First-principles data

| Compound | Symmetry | Functional | Result |
|---|---|---|---|
| BaSrCu2Sn4 | No. 38 | r2SCAN meta-GGA | states at Fermi level with spin-orbit coupling 0.38 per eV per atom |
| Ti3Te2 | I4/mmm | r²SCAN+rVV10 | states at Fermi level with spin-orbit coupling 0.68 per eV per atom |
| Ni6InTe2 | No. 107 | r2SCAN meta-GGA | states at Fermi level with spin-orbit coupling 0.53 per eV per atom |
| Tl2MnV2Te6 | No. 12 | r²SCAN+rVV10 | states at Fermi level with spin-orbit coupling 0.41 per eV per atom |
| YIrGaAl4 | No. 123 | r2SCAN meta-GGA | states at Fermi level with spin-orbit coupling 0.21 per eV per atom |
| La6In5Bi | No. 71 | r2SCAN meta-GGA | states at Fermi level with spin-orbit coupling 0.73 per eV per atom |
| Ta2NbZn | No. 11 | r2SCAN meta-GGA | states at Fermi level with spin-orbit coupling 0.90 per eV per atom; cohesive energy with spin-orbit coupling 5.74 eV/atom |
| Fe2CoPdPt4 | No. 99 | r2SCAN meta-GGA | states at Fermi level with spin-orbit coupling 0.74 per eV per atom |